According to PBEsol on r2SCAN geometries, manganese diffusing by the vacancy mechanism in ScAl (space group Pm-3m, #221) (on Al's site, paired with a vacancy of Al) has a m_Mn at the TS of 1.19 μB.

According to r2SCAN meta-GGA, the Mn-F pair (Mn on Cu's site and interstitial F) in CuAl2 (space group I4/mcm, #140) (θ phase structure, 96-site supercell, 3.31 Å apart, sharing 1 host neighbour, F beside 2 Al) (remark: the functionals find different magnetic states) has a magnetic moment on the Mn atom of 2.80 μB and a magnetic moment on the F atom of 0.00 μB.

According to PBEsol on r2SCAN geometries, Mn on Ta's site in Ta5N6 (space group P63/mcm) (the lowest of the inequivalent sites) (remark: a structure wasn't relaxed in its final electronic state) has a magnetic moment on the Mn atom of 3.68 μB.